First-principles data

Q: What does r²SCAN give for Mn1 Sn1 Zn4 [R3m, No. 160] (remark: doubtful)?
A: The heat of formation is 0.11 eV atom⁻¹.

Q: What does SCAN+rVV10 give for C2 F2 O4 Xe1 [C2/m, No. 12]?
A: The heat of formation is -1.13 eV atom⁻¹.

Q: What does MACE-MPA-0 (machine-learned potential) give for CdZrSi2O7 [C2]?
A: The heat of formation is -2.81 eV atom⁻¹.

Task: estimate the MACE-MPA-0 (machine-learned potential) result for Hf2V2C3 [C2/m].
Answer: heat of formation -0.80 eV atom⁻¹

Q: What does r²SCAN give for Sr3Al2O6 [R-3c]?
A: The heat of formation is -3.02 eV atom⁻¹.
Measurements on Sr3Al2O6 (Pa-3) find a formation enthalpy of -3.3398 eV/atom (298 K).

Q: What does r2SCAN+rVV10 give for F3 Ge3 O4 P1 [R3, No. 146]?
A: The heat of formation is -2.05 eV atom⁻¹.

Task: estimate the r²SCAN result for Ca1 Cu2 Si2 [I4/mmm, No. 139].
Answer: heat of formation -0.43 eV atom⁻¹

Q: What does rMS-RPBEl give for Al1 Au1 Mn1 Ni1 [Pmmm, No. 47] (remark: not the ground state; doubtful: it includes the strain energy of another functional's geometry)?
A: The heat of formation is -0.36 eV atom⁻¹.

Q: What does GGA-PBEsol give for ordered Mg0.2Hg0.8S [P3m1, No. 156]?
A: The heat of formation is -0.42 eV atom⁻¹.

Task: estimate the MACE-MPA-0 (machine-learned potential) result for B4 Mn1 V2 [Immm, No. 71].
Answer: heat of formation -0.63 eV atom⁻¹

Task: estimate the GGA-PBEsol result for ordered Mg0.5Cd0.5Te0.375S0.125Se0.5 [P1, No. 1].
Answer: heat of formation -0.71 eV atom⁻¹

Q: What does vdW-DF2 give for Co1 Ni3 Ru2 Si6 [P4mm, No. 99]?
A: The heat of formation is -0.14 eV atom⁻¹.

Q: What does DFT-LDA give for Al1 Ir1 O6 Sr1 [P-31c, No. 163] (remark: doubtful: it includes the strain energy of another functional's geometry)?
A: The heat of formation is -2.20 eV atom⁻¹.

Task: estimate the HSE result for SnS [P63mc] (remark: doubtful: it includes the strain energy of another functional's geometry).
Answer: heat of formation -0.21 eV atom⁻¹
In experiments on SnS (Pnma), the formation enthalpy is -100 kJ/mol, or -0.518 eV/atom (298 K).

Task: estimate the r²SCAN result for Hf3TiC2S2 [P-6m2].
Answer: heat of formation -1.51 eV atom⁻¹

Q: What does optB88-vdW give for Mo6RhPd [Pm-3]?
A: The heat of formation is 0.04 eV atom⁻¹.

Q: What does RPA@PBEsol give for Al1 Co1 Fe1 [P63/mmc, No. 194] (remark: doubtful: it includes the strain energy of another functional's geometry)?
A: The heat of formation is -0.15 eV atom⁻¹.

Task: estimate the PET-OMat-S (machine-learned potential) result for Ni3Cu3Sn2 [Pmmm].
Answer: heat of formation -0.08 eV atom⁻¹

Task: estimate the PET-OMat-S (machine-learned potential) result for Au5 Bi2 Ga2 Ni1 [P3m1, No. 156] (remark: doubtful: it relaxed to a cell whose proportions differ from the given one's by over 8%).
Answer: heat of formation -0.03 eV atom⁻¹

Q: What does MACE-MPA-0 (machine-learned potential) give for ordered Zn0.25Mg0.75S [P-43m, No. 215]?
A: The heat of formation is -1.13 eV atom⁻¹.

Q: What does GGA-PBEsol give for C6H12N2Te4Sn [C2/c, No. 15] (remark: doubtful: it includes the strain energy of another functional's geometry)?
A: The heat of formation is 0.01 eV atom⁻¹.

Task: estimate the HSE result for Mg2Cd2ZnS5 [P1] (P1 order with 60% unlike pairs).
Answer: heat of formation -1.10 eV atom⁻¹

Task: estimate the GGA-PBEsol result for Ca1 N1 P1 Sr2 [Imma, No. 74].
Answer: heat of formation -0.96 eV atom⁻¹

Task: estimate the HSE result for Cu1 Mg2 Ni1 [Fm-3m, No. 225].
Answer: heat of formation -0.12 eV atom⁻¹